Calculations on the (31-1) facet of Mn5O8 (No. 12) with r2SCAN yield an adsorption energy of whole H2O in r2SCAN of -0.66 eV.
With r2SCAN, we obtain for the (10-10) facet of Ti3SiN2 (No. 194) an adsorption energy of whole H2O in r2SCAN of -0.75 eV.
With r2SCAN, we obtain for the (001) facet of Y2Cu2Zn (No. 71) an adsorption energy of whole H2O in r2SCAN of -1.00 eV.
Calculations on the (111) facet of L12 lanthanum tristannide with r2SCAN yield an adsorption energy of whole H2O in r2SCAN of -0.69 eV.
With r2SCAN, we obtain for the (0001) facet of hexagonal iron germanide an adsorption energy of whole H2O in r2SCAN of -0.17 eV.
Calculations on the (112) facet of LiNi2Ru2CuSi2 (No. 115) with r2SCAN yield an adsorption energy of whole H2O in r2SCAN of -0.78 eV.
With r2SCAN, we obtain for the (116) surface of MnNi2 (I41/amd) an adsorption energy of whole H2O in r2SCAN of -0.56 eV.
Calculations on the (110) surface of AgAuZn2 (Fm-3m) with r2SCAN yield an adsorption energy of whole H2O in r2SCAN of -0.32 eV.
Calculations on the (201) surface of Rh5Sn3 (Pbam) with r2SCAN yield an adsorption energy of whole H2O in r2SCAN of -0.52 eV.
With r2SCAN, we obtain for the (110) facet of Hf2Cu2Ga3 (No. 139) an adsorption energy of whole H2O in r2SCAN of -1.07 eV.
Calculations on the (111) facet of Nb3Ni2Si (No. 227) with r2SCAN yield an adsorption energy of whole H2O in r2SCAN of -1.08 eV.
With r2SCAN, we obtain for the (110) facet of ordered CoGa0.5Al0.5 (No. 123) an adsorption energy of whole H2O in r2SCAN of -0.32 eV.
Calculations on the (10-12) facet of Hf2Ni3Si (No. 194) with r2SCAN yield an adsorption energy of whole H2O in r2SCAN of -1.15 eV.
With r2SCAN, we obtain for the (100) facet of Ti6PtBi (No. 200) an adsorption energy of whole H2O in r2SCAN of -1.06 eV.
Calculations on the (121) surface of NbNi4 (I4/m) with r2SCAN yield an adsorption energy of whole H2O in r2SCAN of -0.96 eV.
With r2SCAN, we obtain for the (011) facet of orthorhombic Pt3Si an adsorption energy of whole H2O in r2SCAN of -0.48 eV.